compound; space group; theory; remark; result
monoclinic AlIn₃SbAs₃; Pm; HSE06; -; "computed smallest direct gap 0.298 eV; hole mass (harmonic mean over directions) 0.097 m_e"
cubic Mn₃Si; Pm-3n; LDA; -; net moment 0.22 μB per atom
tetragonal BeCdGe₂As₄; I-4; PET-OMAD-S (machine-learned potential); -; volume 22.2 Å³ per atom
Sr3Ca3As4P2; P-62m; PET-OMAD-S (machine-learned potential); -; "shear modulus (Hill average) 25.51 GPa; Young's modulus (Hill average) 64.72 GPa; elastic constant C11 76.01 GPa; elastic constant C12 32.48 GPa; elastic constant C13 29.56 GPa; elastic constant C33 84.07 GPa"
trigonal Ta₂C; P-31m; PET-OMAD-S (machine-learned potential); without LO-TO splitting; top optical phonon 688 cm⁻¹
hexagonal NbAuAl; P-6m2; HSE06; -; "density of states within about 0.2 eV of the Fermi level 0.460 states/eV per atom; mean Fermi velocity 3.284 10⁵ m/s"
trigonal NiCu₃Ag₂; P-3m1; rev-vdW-DF2; doubtful: it includes the strain energy of another functional's geometry; energy of formation 0.13 eV per atom
Mg2Sc2Pd; I4/mmm; r2SCAN; -; "lattice constant a 3.325 Å; lattice constant c 19.18 Å; density 3.835 g/cm³; mean distance to the nearest neighbour 2.932 Å"
rhombohedral Nb₂CSb; R-3m; PBEsol; -; "density of states within about 0.2 eV of the Fermi level 0.689 states/eV per atom; mean Fermi velocity 4.347 10⁵ m/s; shear modulus (Hill average) 50.91 GPa; Young's modulus (Hill average) 139.5 GPa; elastic constant C11 259.4 GPa; elastic constant C12 128.9 GPa"
orthorhombic Al₄GaP₄As; Imm2; HSE12s; -; computed smallest direct gap 2.292 eV
tetragonal Nb₃Mn₂Fe; P4/mmm; LDA; -; net moment 0.11 μB per atom
monoclinic Y₄Hf₃ZrBi₄; C2/m; optB86b-vdW; doubtful: it includes the strain energy of another functional's geometry; energy of formation -0.53 eV per atom